Q: What does r²SCAN give for tantalum substituting for hafnium in cubic MnHfF6 (space group Fm-3m) (substituted fraction x = 1/4) (remark: doubtful: the run may have ended in a false, metastable or unconverged electronic or spin state)?
A: The energy of substitution is 4.53 eV.

Q: What does PBEsol give for orthorhombic Cs2K4IBr5 (space group Cmmm) (remark: doubtful)?
A: The directional harmonic mean hole mass ⟨1/m_h*⟩⁻¹ is 0.939 mₑ.

Q: What does r²SCAN give for the (11-20) surface of NiPtBi2 (space group P-3m1) (6.4 Å film)?
A: The workfunction is 4.50 eV.

Task: estimate the TM result for tetragonal Ta2Ni3 (space group P4/nmm).
Answer: N(E) within ~0.2 eV of E_F 0.476 states/eV per atom

Q: What does PBEsol give for BaAg2GaGe (space group P4/nmm)?
A: The lowest zone-center optical phonon frequency (negative if imaginary) is 40.38 1/cm.

Task: estimate the r²SCAN result for a (001)-oriented orthorhombic CsYbI3 surface (space group Pnma) (t_film = 4.2 Å).
Answer: ionization potential (IP) 3.32 eV

Q: What does r²SCAN+rVV10 give for titanium substituting for scandium (site 1 of 2) in monoclinic Sc2Se3 (space group C2/c) (substituted fraction x = 1/12) (remark: doubtful: it includes the strain energy of another functional's geometry)?
A: The energy of substitution is 1.87 eV.

Q: What does PET-OMAD-S (machine-learned potential) give for the (11-20) surface of 3R-CaGe2 (space group R-3m) (3.9 Å film)?
A: The surface formation energy is 0.83 J m⁻².

Q: What does PBEsol give for nickel substituting for palladium in tetragonal Y2RhPd (space group P4/mmm) (substituted fraction x = 1/8)?
A: The N(E) within ~0.4 eV of E_F is 0.569 states/eV per atom.

Q: What does PBEsol give for a (001)-oriented monoclinic ScGa2AlO6 surface (space group C2/c) (t_film = 5.2 Å)?
A: The computed smallest valence-to-conduction band gap at the same k-point is 2.680 eV.

Task: estimate the HSE06 result for a (11-20)-oriented hexagonal Ca3InO surface (space group P63/mmc) (t_film = 6.8 Å) (remark: doubtful: it includes the strain energy of another functional's geometry).
Answer: surface formation energy 0.83 J m⁻²

Q: What does MACE-MPA-0 (machine-learned potential) give for a neutral Zn vacancy (next to 4 S) in Mg2Zn3S4Se (space group Cm) (30-atom cell, from the pure elements)?
A: The E_form is 3.60 eV.

Task: estimate the PBEsol result for the (001) surface of Ru4Ni3 (space group C2/m) (22.8 Å film).
Answer: surface formation energy 2.89 J m⁻²

Q: What does r²SCAN give for a neutral bromine vacancy (6-fold site) in monoclinic Na3Tl2Br5 (space group C2/m) (30 atoms per supercell)?
A: The average outward displacement of the defect's nearest neighbors is -0.046 Å and the largest displacement magnitude among host-lattice atoms is 0.376 Å.

Q: What does vdW-DF give for a (001)-oriented orthorhombic Ba6Mg2In surface (space group Fmmm) (t_film = 9.1 Å)?
A: The computed electronic band gap is 0.00 eV.

Q: What does MACE-MPA-0 (machine-learned potential) give for orthorhombic ScAlSe2Te (space group Imm2)?
A: The cell volume per atom is 26.1 Å³/atom.